DFT results

With r2SCAN meta-GGA, we obtain for a Zn atom (bonded to 4 O at 1.96 to 2.05 Å) in indium zinc oxide (amorphous, 1 In per 2 Zn) (pristine, quenched model 4) (remark: such values missed their lab check; a learned potential made the glass) a quadrupole coupling C_Q of ⁶⁷Zn of 17.0 MHz and a field-gradient asymmetry η of 0.47.

Calculations on a Zn atom (bonded to 4 O; 3.86 Å from the defect) at an O vacancy (charge +2; the missing O was bonded to 2 Ga and 1 Zn; nearest metals Zn at 2.0 Å, Ga at 2.3 Å, Ga at 2.6 Å, In at 3.0 Å and Ga at 3.7 Å) in amorphous multicomponent oxide with In, Ga and Zn cations in a mole ratio of 1:4:1 with r2SCAN meta-GGA (remark: such values missed their lab check; a learned potential made the glass; includes a lasting rearrangement of the glass) yield a quadrupole coupling C_Q of ⁶⁷Zn of -14.9 MHz and a field-gradient asymmetry η of 0.80.

Calculations on a Zn atom (bonded to 5 O; 3.53 Å from the defect) at an O vacancy with one H 3.4 Å away (charge -1; as H on metal; the missing O was bonded to 3 In and 1 Ga; the metals nearest to the vacant site are Ga at 1.5 Å, Zn at 1.9 Å, Ga at 2.2 Å, Zn at 3.2 Å and Ga at 3.3 Å) in amorphous InGaZnO4 with HSE06 on r2SCAN geometries (remark: such values missed their lab check; a learned potential made the glass; metals trap two of the electrons, and in HSE06 such forms are almost never as stable as charge +1) yield a quadrupole coupling C_Q of ⁶⁷Zn of 28.4 MHz.

Calculations on a Zn atom (bonded to 4 O; to 5 O without the defect; 2.28 Å from the defect) at an O vacancy (charge +2; the missing O was bonded to 1 In and 3 Zn; nearest metals Zn at 2.3 Å, In at 2.3 Å, Zn at 2.6 Å, Zn at 2.7 Å and Zn at 2.7 Å) in amorphous In-Zn oxide (In:Zn = 1:3) with r2SCAN meta-GGA (remark: such values missed their lab check; a learned potential made the glass) yield a quadrupole coupling C_Q of ⁶⁷Zn of 15.5 MHz and a field-gradient asymmetry η of 0.45.

Calculations on a Zn atom (bonded to 4 O; 3.94 Å from the defect) at an O vacancy holding one H (charge -1; as H on metal; the missing O was bonded to 4 In; nearest metals In at 1.5 Å, In at 2.1 Å, In at 2.2 Å, In at 2.5 Å and Zn at 3.7 Å) in amorphous multicomponent oxide with In, Ga and Zn cations in a mole ratio of 5:1:6 with LAK on r2SCAN geometries (remark: such values missed their lab check; a learned potential made the glass; it may ionize in a larger cell; metals trap two of the electrons, and in HSE06 such forms are almost never as stable as charge +1) yield a quadrupole coupling C_Q of ⁶⁷Zn of 24.8 MHz.

With r2SCAN meta-GGA, we obtain for a Zn atom (bonded to 4 O at 1.89 to 2.01 Å) in gallium zinc oxide (amorphous, 1 Ga per 5 Zn) (pristine, quenched model 3) (remark: such values missed their lab check; a learned potential made the glass) a quadrupole coupling C_Q of ⁶⁷Zn of -19.8 MHz and a field-gradient asymmetry η of 0.33.

Calculations on a Zn atom (bonded to 4 O; 3.74 Å from the defect) at an O vacancy with one H 2.4 Å away (charge -1; as H on metal; the missing O was bonded to 1 Ga and 3 Zn; the metals nearest to the vacant site are Zn at 1.6 Å, Ga at 1.8 Å, Zn at 2.0 Å, Zn at 2.5 Å and Zn at 3.5 Å) in amorphous Ga-Zn oxide (Ga:Zn = 1:2) with LAK on r2SCAN geometries (remark: such values missed their lab check; a learned potential made the glass; metals trap two of the electrons, and in HSE06 such forms are almost never as stable as charge +1) yield a quadrupole coupling C_Q of ⁶⁷Zn of 24.9 MHz.

Calculations on a Zn atom (bonded to 4 O and 1 H; to 4 O without the defect; 2.16 Å from the defect) at an O vacancy holding two H (charge 0; as two H on metals; the missing O was bonded to 3 In; nearest metals In at 2.0 Å, In at 2.1 Å, In at 2.2 Å, In at 3.3 Å and Zn at 3.3 Å) in indium zinc oxide (amorphous, 5 In per 1 Zn) with HSE06 on r2SCAN geometries (remark: such values missed their lab check; a learned potential made the glass) yield a quadrupole coupling C_Q of ⁶⁷Zn of 25.0 MHz.

With r2SCAN meta-GGA, we obtain for a Zn atom (bonded to 4 O at 1.95 to 2.00 Å) (the higher in coupling of 2 such) in indium zinc oxide (amorphous, 1 In per 1 Zn) (pristine, quenched model 7) (remark: such values missed their lab check; a learned potential made the glass) a quadrupole coupling C_Q of ⁶⁷Zn of 17.2 MHz and a field-gradient asymmetry η of 0.86.

Calculations on a Zn atom (bonded to 3 O and 1 H; to 3 O without the defect; 1.79 Å from the defect) at an O vacancy with one H 2.9 Å away (charge -1; as H on metal; the missing O was bonded to 1 Ga and 3 Zn; the metals nearest to the vacant site are Zn at 1.7 Å, Ga at 1.7 Å, Zn at 1.7 Å, Zn at 2.6 Å and Zn at 2.9 Å) in amorphous multicomponent oxide with In, Ga and Zn cations in a mole ratio of 1:3:6 with HSE06 on r2SCAN geometries (remark: such values missed their lab check; a learned potential made the glass; metals trap two of the electrons, and in HSE06 such forms are almost never as stable as charge +1) yield a quadrupole coupling C_Q of ⁶⁷Zn of -32.9 MHz.

Calculations on a Zn atom (bonded to 5 O at 2.02 to 2.12 Å) in amorphous In-Zn oxide (In:Zn = 2:1) (defect-free, quenched sample 7) with r2SCAN meta-GGA (remark: such values missed their lab check; a learned potential made the glass) yield a quadrupole coupling C_Q of ⁶⁷Zn of 18.4 MHz and a field-gradient asymmetry η of 0.39.

With LAK on r2SCAN geometries, we obtain for a Zn atom (bonded to 4 O; 3.61 Å from the defect) at an O vacancy (charge 0; the missing O was bonded to 3 Ga; nearest metals Ga at 1.5 Å, Ga at 1.9 Å, Ga at 2.1 Å, Zn at 3.2 Å and Zn at 3.6 Å) in gallium zinc oxide (amorphous, 1 Ga per 1 Zn) (remark: such values missed their lab check; a learned potential made the glass; includes a lasting rearrangement of the glass; the sign means little, as η is near 1) a quadrupole coupling C_Q of ⁶⁷Zn of 9.7 MHz.